{"formula": "NiFeF₄", "sg": "Cmmm, No. 65", "xc": "optB88-vdW", "total magnetic moment per atom [μB/atom]": 0.39}
{"formula": "monoclinic MnSb₂S₄", "case": "+1.5% biaxial strain in the (001) plane, other dimensions held", "xc": "HSEsol", "total magnetic moment per atom [μB/atom]": 0.71}
{"formula": "SnCoCuAg", "sg": "F-43m, No. 216", "xc": "GGA-PBEsol", "total magnetic moment per atom [μB/atom]": 0.15}
{"formula": "FeHfGe", "sg": "P-62m, No. 189", "xc": "r²SCAN", "total magnetic moment per atom [μB/atom]": 0.65}